{"formula": "Ca5MgS6", "sg": "No. 12", "case": "(010) face, 17.7 Å film", "xc": "HSE12s", "computed bandgap [eV]": 3.4}
{"formula": "CrAg3Se4", "sg": "No. 215", "case": "Zn dopant on an Ag site, 1 in 12", "xc": "r2SCAN", "a-axis lattice constant [angstrom]": 6.177, "⟨dNN⟩ (dopant site, 4-fold coordination) [angstrom]": 2.444, "ΔV/V (per-atom volumes) [%]": -1.593}
{"formula": "CuAgV2O6", "sg": "No. 71", "xc": "PET-MAD-S 1.6 (machine-learned potential)", "bulk elastic modulus [GPa]": 228}
{"formula": "Zr3GeSi", "sg": "No. 65", "xc": "MACE-MPA-0 (machine-learned potential)", "Voigt–Reuss–Hill shear modulus [GPa]": 91.11, "VRH-averaged elastic modulus E [GPa]": 219.6, "Voigt-Reuss-Hill Poisson ratio ν_VRH": 0.205, "speed of sound (longitudinal, polycrystalline) [km/s]": 6.130, "shear sound speed (polycrystalline) [km/s]": 3.734, "elastic-constant Debye temperature TD [K]": 459.9}
{"formula": "Fe2CoNi3", "sg": "No. 65", "xc": "HSE06", "computed bandgap [eV]": 0.0}
{"formula": "LiP", "sg": "No. 14", "case": "Sn dopant on a P site (4-fold site), 1 in 32", "xc": "PBEsol", "remark": "doubtful", "substitutional energy [eV]": 1.3}
{"formula": "Hf2Zr2N3", "sg": "No. 12", "case": "(001) face, 10.8 Å film", "xc": "PET-MAD-S 1.6 (machine-learned potential)", "surface energy γ [J/m^2]": 2.2}
{"formula": "In3PAsSb", "sg": "No. 25", "case": "neutral As-on-P antisite (site 2 of 2), 24-atom cell, from the pure elements", "xc": "PBEsol", "E_f [eV]": 0.0}
{"formula": "Os4Si3Ge", "sg": "No. 146", "xc": "HSE06", "formation energy per atom [eV atom⁻¹]": -0.4}
{"formula": "Nb2GaC", "sg": "No. 166", "case": "(11-20) face, 9.4 Å film", "xc": "r2SCAN+D3(BJ)-ATM", "remark": "doubtful: it includes the strain energy of another functional's geometry", "surface energy γ [J/m^2]": 2.7}
{"formula": "Li2Ta3N5", "sg": "No. 12", "case": "(100) face, 9.7 Å film", "xc": "PBEsol", "vacuum work function [eV]": 3.2}
{"formula": "Sr2In7Ge", "sg": "No. 115", "case": "neutral In vacancy (site 3 of 5), 30-atom cell", "xc": "r2SCAN", "density of states N(E) averaged over approximately EF ± 0.4 eV [states/eV per atom]": 0.365}
{"formula": "Pt2NiAl3", "sg": "No. 160", "case": "neutral interstitial Al, 24-atom cell", "xc": "AM05", "density of states N(E) averaged over approximately EF ± 0.4 eV [states/eV per atom]": 0.423}
{"formula": "tetragonal AgGaS2", "case": "Hg dopant on an Ag site, 1 in 8", "xc": "optB88-vdW", "remark": "doubtful: it includes the strain energy of another functional's geometry", "substitutional energy [eV]": 0.8}
{"formula": "SnPt3S4Se4", "sg": "No. 156", "case": "neutral Sn vacancy, 48-atom cell, from the pure elements", "xc": "LDA", "remark": "doubtful: it includes the strain energy of another functional's geometry", "E_f [eV]": 5.1}
{"formula": "CaCoPdGe2", "sg": "No. 119", "xc": "HSE06", "magnetic moment [Bohr magnetons per atom]": 0.3}